Computed values

Calculations on Sc₁₀Sn₃Te₃ (P6̄2m, #189) with r²SCAN yield a largest local moment of 0.42 μ_B, a magnetisation μ0M of 0.11 T, a spin polarization ratio at the Fermi energy (absolute value) of 27 % and a ferromagnetic stabilization energy relative to the lowest competing magnetic order of 9 meV per magnetic atom.
Calculations on Sc₅HfC₄ (C2/m, #12) with r²SCAN yield a largest local moment of 0.09 μ_B, a magnetisation μ0M of 0.08 T and a spin polarization ratio at the Fermi energy (absolute value) of 33 %.